First-principles data

Crystal; System; Theory; Remark; Shortest bond length Hf-O [Å]; Longest bond length Hf-O [Å]; Bond length Hf-O (to the adsorbate) [Å]
HfO2(-111) (monoclinic, hydroxylated, 2.3 terminal OH nm⁻² + 2.3 bridging OH nm⁻²); "surface Hf atom (bonded to 6 O, and to O of the adsorbate; 1.9 Å below the adsorbate-free surface's top heavy atom; one of 2 alike) beside the adsorbed product of the step Cr(CO)6 → Cr(CO)5* + CO, at a coverage of 0.76/nm²"; r2SCAN+rVV10; the product may have lower forms; 2.00; 2.25; 2.52